Simulation summary

We ran PBEsol on r2SCAN geometries on Rh diffusion by exchange with a vacancy in NbC (Fm-3m) (substitutional on the C site, paired with V_C) (remark: not checked against measurements; the ideal crystal is unstable in this method) and found that its solute–vacancy binding enthalpy at 0 K (positive when the pair is bound) is 0.01 eV.
When hexagonal GaN (P63mc) with As substituting for 6.25% of the N atoms (2.7×10²¹ cm⁻³) (periodic neutral impurities, r2SCAN lattice of the undoped host, spin-orbit coupling neglected) is calculated with HSE06 on r2SCAN geometries (remark: not checked against measurements; the valence band edge is ill-defined), the energy shift upon doping of the lowest component of the split valence band maximum is -0.242 eV, the spectral weight in the lowest-energy level arising from valence band edge splitting is 62 %, the doping shift ΔEv of the second-lowest-energy component of the split VB edge is 1.307 eV and the Bloch spectral weight of the second level of the split VBM in order of increasing energy is 28 %.
We ran HISS on P on C's site next to interstitial C in 4H-SiC (P63mc) (on the hexagonal site of C, net spin 0 μB at charge +3 and 1 μB at charge +2, in a metastable form at charge +2) (remark: it has rearranged away from the named sites; the pair isn't bound at some charges; such values missed their lab check) and found that its photon energy of vertical emission on electron capture at charge +3, if radiative is 0.96 eV, its vertical absorption energy for exciting an electron from the defect at charge +2 to the conduction band is 2.54 eV, its classical (Franck-Condon) emission energy for radiative hole capture at charge +2 is 1.14 eV and its vertical optical transition energy for hole ionization at q = +3 is 2.72 eV.
When a V_O-C_Si pair in alpha-quartz SiO2 (total magnetic moment 1 μB for q = -1 and 0 μB for q = -2) is calculated with HISS (remark: it has rearranged away from the named sites; such values missed their lab check), the vertical absorption energy for exciting an electron from the defect at charge -2 to the conduction band is 1.98 eV and the classical (Franck-Condon) emission energy for radiative hole capture at charge -2 is 6.99 eV.